Simulation summary

Crystal, Symmetry, System, Method, Theoretical VBM–CBM gap [eV], observed
2H-AlN, -, "(10-10) face, 8.1 Å film", DFT-HSE06, 3.75, "bulk AlN (2H, P63mc): band gap 6.2 eV (300 K)"
orthorhombic S, Cmmm, "(001) face, 12.9 Å film", PBE+D3(BJ), 0.00, bulk S (Fddd): band gap 2.5 eV